According to DFT-r2SCAN, Sn5Pd3Ba2 in Ibam has a volume of 25.6 A^3/atom.